Calculated properties

When a neutral V_S center in MgZnSeS (No. 160) (S-rich regime) is calculated with DFT (r2SCAN), the formation energy is 4.33 eV.
We ran DFT (r2SCAN) on a neutral v_V center in Ti2V2C3 (No. 12) (V-rich regime) and found that its formation energy is 4.62 eV.
When a neutral V_Mo center in CaMoB3 (No. 11) (Mo-rich regime) is calculated with DFT (r2SCAN), the formation energy is 4.14 eV.
We ran DFT (r2SCAN) on a neutral Ga vacancy in NdGaO3 (Pnma) (Ga-rich) and found that its formation energy is 9.33 eV.